{"compound": "monoclinic BeZnCdTe₃", "space_group": "Cc", "method": "GGA-PBEsol", "mean electronic relative permittivity": 8.528, "long-wavelength refractive index (mean over directions)": 2.920}
{"compound": "ordered MgI₀.₂₅Br₁.₇₅", "system": "2D slab", "method": "HSE06@PBE", "calculated band gap [eV]": 5.57}
{"compound": "tetragonal ordered Sn₀.₅Si₀.₅O₂", "space_group": "P-42₁m", "system": "neutral Sn antisite on the Si site (Sn_Si), supercell size: 24 atoms, reference: pure elements", "method": "DFT-LDA", "remark": "doubtful", "formation energy [eV]": 3.86}
{"compound": "copper", "system": "(110)-oriented slab, thickness of about 8 Å, with substitution of the outermost Cu by Au", "method": "DFT-LDA", "calculated band gap [eV]": 0.00}
{"compound": "rhombohedral ordered Al₀.₇₅In₀.₂₅As₀.₂₅Sb₀.₇₅", "space_group": "R3m", "method": "GGA-PBEsol", "volume [Å³/atom]": 28.7}
{"compound": "MnP-type palladium monosilicide", "space_group": "Pnma", "method": "DFT-LDA", "remark": "doubtful: it includes the strain energy of another functional's geometry", "formation energy [eV/atom]": -0.63, "lab value": "formation enthalpy = -54 kJ/mol, or -0.28 eV/atom"}
{"compound": "BaSrTiNbO6", "space_group": "F-43m", "method": "r2SCAN meta-GGA", "calculated band gap [eV]": 0.00}
{"compound": "WZ aluminum arsenide", "system": "neutral Al vacancy defect (Vac_Al), calculated in a cell of 36 atoms", "method": "GGA-PBEsol", "remark": "doubtful", "net spin moment of the cell [μB]": 0.246, "largest spin moment on one atom [μB]": 0.031}
{"compound": "orthorhombic ordered Hf₀.₅Zr₀.₅As₂", "space_group": "Pmn2₁", "system": "neutral As vacancy defect (Vac_As) (next to 2 As, 2 Hf and 3 Zr), calculated in a cell of 24 atoms", "method": "GGA-PBEsol", "mean outward shift of the defect site's first shell of neighbours [Å]": 0.011, "largest shift of a host atom [Å]": 0.114}
{"compound": "SnSi2", "space_group": "Imma", "system": "(110) surface, 7.7 Å film, hydrogen-capped", "method": "rev-vdW-DF2", "electron affinity [eV]": 3.32}
{"compound": "(0001)-oriented rhombohedral Zr₂Ta₃ surface", "space_group": "R-3m", "system": "14.6-Å-thick slab", "method": "RPBE", "remark": "doubtful: it includes the strain energy of another functional's geometry", "surface energy [J/m2]": 1.64}
{"compound": "(11-20)-oriented PtCoO₂ delafossite surface", "system": "8.4-Å-thick slab", "method": "r2SCAN meta-GGA", "surface energy [J/m2]": 1.74}
{"compound": "(11-20)-oriented rhombohedral ordered Ga₀.₄Al₀.₆As₀.₈Sb₀.₂ surface", "space_group": "R3m", "system": "8.2-Å-thick slab", "method": "GGA-PBEsol", "calculated band gap [eV]": 0.84}
{"compound": "orthorhombic HfTa₂NbC₄", "space_group": "Cmmm", "method": "revPBE", "density of states within about 0.4 eV of the Fermi level [states/eV per atom]": 0.304}
{"compound": "monoclinic In₃GaAl₂Sb₆", "space_group": "Cm", "system": "neutral Sb vacancy defect (Vac_Sb) (site 6 of 6), supercell size: 36 atoms, reference: pure elements", "method": "GGA-PBEsol", "remark": "doubtful", "formation energy [eV]": 2.75}
{"compound": "tetragonal GeSc₂Te₄", "space_group": "I-4m2", "method": "PBE0", "calculated band gap [eV]": 1.40}
{"compound": "AlB2-type niobium diboride", "space_group": "P6/mmm", "system": "C substitutional on B (C_B), +1.2% equibiaxial strain parallel to (0001), C doping level 25%", "method": "DFT-LDA", "density of states within about 0.4 eV of the Fermi level [states/eV per atom]": 0.402}
{"compound": "monoclinic InB₃N₂P₂", "space_group": "Cm", "method": "GGA-PBEsol", "formation energy [eV/atom]": -0.07}
{"compound": "rhombohedral YScIn₂N₄", "space_group": "R-3m", "method": "GGA-PBEsol", "remark": "without LO-TO splitting", "highest zone-center phonon frequency [cm-1]": 578}
{"compound": "HfZrTiN3", "space_group": "Imm2", "system": "neutral N vacancy (site 1 of 3), 30-atom cell", "method": "r2SCAN+SOC", "density of states within about 0.4 eV of the Fermi level [states/eV per atom]": 0.388}
{"compound": "(0001)-oriented A-type scandium oxide surface", "system": "16.6-Å-thick slab", "method": "rigid-ion Morse (force field)", "surface energy [J/m2]": 0.53}
{"compound": "BiSbTe3", "space_group": "R3m", "system": "sheet, 1 layer", "method": "PBE+D3(BJ)", "remark": "doubtful", "electron affinity [eV]": 4.21}
{"compound": "monoclinic BaNi₂As₂", "space_group": "C2/m", "method": "r2SCAN meta-GGA", "density of states within about 0.2 eV of the Fermi level [states/eV per atom]": 0.653}
{"compound": "Ti2C", "space_group": "Fd-3m", "system": "(001) surface, 8.6 Å film", "method": "GGA-PBE", "density of states within about 0.2 eV of the Fermi level [states/eV per atom]": 0.612}